Calculated properties

An O atom (bonded to 1 In and 3 Ga; 3.21 Å from the defect) at interstitial H (charge -1; as a hydroxyl; nearest metals Ga at 2.5 Å, Ga at 2.5 Å, Ga at 2.8 Å, In at 2.8 Å and In at 3.0 Å) in amorphous In-Ga-Zn oxide (In:Ga:Zn = 1:2:1) was studied in r2SCAN (remark: not checked against measurements; a learned potential made the glass; it may ionize in a larger cell; metals trap two of the electrons, and in HSE06 such forms are almost never as stable as charge +1; includes a lasting rearrangement of the glass; without the cell's charged background, about 0.2 eV higher per unit of positive charge; with the core hole its sign may differ), where its initial-state O 1s core-level shift (CLS) from the mean O binding energy in the defect-free film equals -0.10 eV and its initial-state contribution to the O 1s binding energy shift, referenced to the same atom with no defect present equals -0.25 eV.
Within r2SCAN, an O atom (bonded to 1 In and 2 Ga; 3.73 Å from the defect) at an O vacancy holding one H (charge -1; as H on metal; the missing O was bonded to 1 In, 1 Ga and 1 Zn; nearest metals In at 1.9 Å, Ga at 2.0 Å, Zn at 2.4 Å, In at 2.5 Å and Ga at 3.0 Å) in amorphous In-Ga-Zn oxide (In:Ga:Zn = 3:2:1) (remark: not checked against measurements; a learned potential made the glass; it may ionize in a larger cell; metals trap two of the electrons, and in HSE06 such forms are almost never as stable as charge +1; includes a lasting rearrangement of the glass; without the cell's charged background, about 0.2 eV higher per unit of positive charge; with the core hole its sign may differ) is found to have an initial-state O 1s core-level shift (CLS) from the mean O binding energy in the defect-free film of -0.04 eV and an initial-state contribution to the O 1s binding energy shift, referenced to the same atom with no defect present of 0.14 eV.
Within r2SCAN, an O atom (bonded to 1 In and 2 Ga; 2.77 Å from the defect) at an O vacancy holding one H (charge +1; as H on metal; the missing O was bonded to 1 In and 2 Ga; nearest metals Ga at 1.7 Å, In at 2.2 Å, Ga at 2.4 Å, In at 3.2 Å and Ga at 3.6 Å) in In-Ga-O in the amorphous phase (In:Ga at. ratio 1:2) (remark: not checked against measurements; a learned potential made the glass; without the cell's charged background, about 0.2 eV higher per unit of positive charge; with the core hole its sign may differ) is found to have an initial-state O 1s core-level shift (CLS) from the mean O binding energy in the defect-free film of 0.13 eV and an initial-state contribution to the O 1s binding energy shift, referenced to the same atom with no defect present of 0.12 eV.
An O atom (neighbours Ga at 1.81 Å (which has 4 O), Ga at 1.92 Å (6 O), Ga at 1.94 Å (5 O)) in non-crystalline In–Ga–Zn oxide with [In]:[Ga]:[Zn] = 1:4:1 (melt-quench model no. 4, without defects) was studied in r2SCAN (remark: not checked against measurements; a learned potential made the glass), where its initial-state O 1s core-level shift (CLS) from the mean O binding energy in the defect-free film equals -0.02 eV.
Within r2SCAN, an O atom (bonded to 4 Zn; 3.58 Å from the defect) at interstitial H (charge -1; as a hydroxyl; nearest metals Zn at 2.5 Å, Ga at 2.5 Å, Zn at 2.6 Å, Zn at 2.7 Å and Zn at 3.0 Å) in Ga-Zn-O in the amorphous phase (Ga:Zn at. ratio 1:2) (remark: not checked against measurements; a learned potential made the glass; metals trap two of the electrons, and in HSE06 such forms are almost never as stable as charge +1; includes a lasting rearrangement of the glass; without the cell's charged background, about 0.2 eV higher per unit of positive charge; with the core hole its sign may differ) is found to have an initial-state O 1s core-level shift (CLS) from the mean O binding energy in the defect-free film of -0.07 eV and an initial-state contribution to the O 1s binding energy shift, referenced to the same atom with no defect present of 0.52 eV.
An O atom (bonded to 1 In and 4 Zn; to 4 Zn without the defect; 3.75 Å from the defect) at an O vacancy holding two H (charge +2; as one H on metal and a hydroxyl; the missing O was bonded to 2 In and 2 Zn; nearest metals Zn at 1.8 Å, In at 2.4 Å, In at 2.4 Å, Zn at 2.8 Å and Zn at 3.6 Å) in In-Zn-O in the amorphous phase (In:Zn at. ratio 1:5) was studied in r2SCAN (remark: not checked against measurements; a learned potential made the glass; without the cell's charged background, about 0.2 eV higher per unit of positive charge; with the core hole its sign may differ), where its initial-state O 1s core-level shift (CLS) from the mean O binding energy in the defect-free film equals 0.06 eV and its initial-state contribution to the O 1s binding energy shift, referenced to the same atom with no defect present equals 0.10 eV.
Within r2SCAN, an O atom (bonded to 2 In and 1 Zn; 3.18 Å from the defect) at interstitial H (charge +1; as a hydroxyl; nearest metals In at 2.6 Å, Zn at 2.6 Å, In at 2.6 Å, In at 2.7 Å and In at 3.2 Å) in In-Zn-O in the amorphous phase (In:Zn at. ratio 1:1) (remark: not checked against measurements; a learned potential made the glass; without the cell's charged background, about 0.2 eV higher per unit of positive charge; with the core hole its sign may differ) is found to have an initial-state O 1s core-level shift (CLS) from the mean O binding energy in the defect-free film of -0.25 eV and an initial-state contribution to the O 1s binding energy shift, referenced to the same atom with no defect present of -0.21 eV.
An O atom (of a hydroxyl; neighbours Ga at 1.87 Å (which has 4 O), Ga at 1.91 Å (4 O); H at 0.988 Å; 0.99 Å from the defect) at two interstitial H from a split H2 (charge 0; as one H on metal and a hydroxyl; the metals nearest to either H are Ga at 1.6 Å, Ga at 2.4 Å, Ga at 2.5 Å, Zn at 2.8 Å and Ga at 3.0 Å) in amorphous Ga-Zn oxide (Ga:Zn = 5:1) was studied in r2SCAN (remark: not checked against measurements; a learned potential made the glass; with the core hole its sign may differ), where its initial-state O 1s core-level shift (CLS) from the mean O binding energy in the defect-free film equals 1.22 eV and its initial-state contribution to the O 1s binding energy shift, referenced to the same atom with no defect present equals 2.13 eV.
An O atom (bonded to 2 In and 2 Zn; 3.77 Å from the defect) at an O vacancy holding two H (charge +2; as one H on metal and a hydroxyl; the missing O was bonded to 3 In and 1 Zn; nearest metals In at 2.1 Å, In at 2.1 Å, In at 2.6 Å, Zn at 2.9 Å and In at 3.2 Å) in amorphous In-Zn oxide (In:Zn = 2:1) was studied in r2SCAN (remark: not checked against measurements; a learned potential made the glass; without the cell's charged background, about 0.2 eV higher per unit of positive charge; with the core hole its sign may differ), where its initial-state O 1s core-level shift (CLS) from the mean O binding energy in the defect-free film equals 0.22 eV and its initial-state contribution to the O 1s binding energy shift, referenced to the same atom with no defect present equals 0.30 eV.
Within r2SCAN, an O atom (bonded to 2 Ga and 1 Zn; 2.66 Å from the defect) at interstitial H (charge -1; as H on metal; nearest metals Zn at 1.6 Å, Ga at 1.8 Å, Ga at 2.9 Å, Zn at 3.1 Å and Zn at 3.2 Å) in Ga-Zn-O in the amorphous phase (Ga:Zn at. ratio 2:1) (remark: not checked against measurements; a learned potential made the glass; usually not the lowest form at this charge; without the cell's charged background, about 0.2 eV higher per unit of positive charge; with the core hole its sign may differ) is found to have an initial-state O 1s core-level shift (CLS) from the mean O binding energy in the defect-free film of -0.23 eV and an initial-state contribution to the O 1s binding energy shift, referenced to the same atom with no defect present of -0.10 eV.
Within r2SCAN, an O atom (bonded to 1 In and 2 Ga; 2.80 Å from the defect) at two interstitial H from a split H2 (charge 0; as one H on metal and a hydroxyl; the metals nearest to either H are Zn at 1.9 Å, In at 1.9 Å, Ga at 2.4 Å, In at 2.5 Å and Zn at 3.2 Å) in amorphous InGaZnO4 of low density (4.75 g/cm³) (remark: not checked against measurements; a learned potential made the glass; with the core hole its sign may differ) is found to have an initial-state O 1s core-level shift (CLS) from the mean O binding energy in the defect-free film of 0.59 eV and an initial-state contribution to the O 1s binding energy shift, referenced to the same atom with no defect present of 0.42 eV.
Within r2SCAN, an O atom (bonded to 1 Ga and 2 Zn; 2.59 Å from the defect) at interstitial H (charge -1; as a hydroxyl; nearest metals In at 2.5 Å, In at 2.5 Å, Zn at 2.9 Å, In at 2.9 Å and Zn at 3.0 Å) in non-crystalline In–Ga–Zn oxide with [In]:[Ga]:[Zn] = 2:1:3 (remark: not checked against measurements; a learned potential made the glass; metals trap two of the electrons, and in HSE06 such forms are almost never as stable as charge +1; includes a lasting rearrangement of the glass; without the cell's charged background, about 0.2 eV higher per unit of positive charge; with the core hole its sign may differ) is found to have an initial-state O 1s core-level shift (CLS) from the mean O binding energy in the defect-free film of 0.41 eV and an initial-state contribution to the O 1s binding energy shift, referenced to the same atom with no defect present of 0.03 eV.
An O atom (of a hydroxyl; neighbours Zn at 2.02 Å (which has 4 O), Zn at 2.03 Å (4 O), Zn at 2.08 Å (4 O); H at 0.997 Å; 1.0 Å from the defect) at interstitial H (charge +1; as a hydroxyl; nearest metals Zn at 2.3 Å, Zn at 2.4 Å, Zn at 2.6 Å, In at 2.8 Å and Zn at 3.0 Å) in non-crystalline In–Ga–Zn oxide with [In]:[Ga]:[Zn] = 5:1:3 was studied in r2SCAN (remark: not checked against measurements; a learned potential made the glass; without the cell's charged background, about 0.2 eV higher per unit of positive charge; with the core hole its sign may differ), where its initial-state O 1s core-level shift (CLS) from the mean O binding energy in the defect-free film equals 1.02 eV and its initial-state contribution to the O 1s binding energy shift, referenced to the same atom with no defect present equals 1.58 eV.
An O atom (neighbours Ga at 1.85 Å (which has 4 O), Ga at 1.91 Å (5 O), In at 2.10 Å (5 O); 3.71 Å from the defect) at an O vacancy holding one H (charge -1; as H on metal; the missing O was bonded to 1 In and 2 Ga; nearest metals Ga at 1.7 Å, In at 1.8 Å, Ga at 2.2 Å, Ga at 3.2 Å and Ga at 3.3 Å) in In-Ga-O in the amorphous phase (In:Ga at. ratio 1:5) was studied in r2SCAN (remark: not checked against measurements; a learned potential made the glass; metals trap two of the electrons, and in HSE06 such forms are almost never as stable as charge +1; without the cell's charged background, about 0.2 eV higher per unit of positive charge; with the core hole its sign may differ), where its initial-state O 1s core-level shift (CLS) from the mean O binding energy in the defect-free film equals -0.13 eV and its initial-state contribution to the O 1s binding energy shift, referenced to the same atom with no defect present equals -0.69 eV.
An O atom (bonded to 4 In; 3.64 Å from the defect) at an O vacancy holding two H (charge +2; as one H on metal and a hydroxyl; the missing O was bonded to 1 In and 2 Zn; nearest metals Zn at 1.9 Å, Zn at 2.0 Å, In at 2.1 Å, In at 3.3 Å and Ga at 3.4 Å) in amorphous In-Ga-Zn oxide (In:Ga:Zn = 3:1:2) was studied in r2SCAN (remark: not checked against measurements; a learned potential made the glass; without the cell's charged background, about 0.2 eV higher per unit of positive charge; with the core hole its sign may differ), where its initial-state O 1s core-level shift (CLS) from the mean O binding energy in the defect-free film equals 0.01 eV and its initial-state contribution to the O 1s binding energy shift, referenced to the same atom with no defect present equals 0.21 eV.
An O atom (bonded to 4 In; 3.65 Å from the defect) at an O vacancy (charge +2; the missing O was bonded to 4 In; nearest metals In at 2.1 Å, In at 2.2 Å, In at 2.4 Å, In at 2.6 Å and In at 3.5 Å) in In-Ga-O in the amorphous phase (In:Ga at. ratio 3:1) was studied in r2SCAN (remark: not checked against measurements; a learned potential made the glass; the structure isn't a minimum in HSE06; without the cell's charged background, about 0.2 eV higher per unit of positive charge; with the core hole its sign may differ), where its initial-state O 1s core-level shift (CLS) from the mean O binding energy in the defect-free film equals 0.37 eV and its initial-state contribution to the O 1s binding energy shift, referenced to the same atom with no defect present equals -0.08 eV.